Computed values

With DD-PBE0 on HSE06 geometries, we obtain for Pt on Zn's site in wurtzite ZnO in P63mc (charge +1, spin 1/2, about Cs symmetry, nucleus: Zn with 4 O at 1.96 to 2.01 Å, 3.05 Å from the atom with the most spin, mean of 2 alike) a C<sub>Q</sub>(⁶⁷Zn) of 7.79 MHz and a Voronoi spin population of the atom of 0.010 electrons. With r²SCAN on HSE06 geometries, we obtain for a vacancy of In in InGaZnO4 in P2/m (Ga and Zn ordered in rows, charge -2, spin 1/2, on the In site with 6 O at a mean 2.19 Å, about Cs symmetry, nucleus: Zn with 5 O at 1.96 to 2.21 Å, 2.02 Å from the atom with the most spin) a C<sub>Q</sub>(⁶⁷Zn) of -10.7 MHz and a Voronoi spin population of the atom of 0.022 electrons.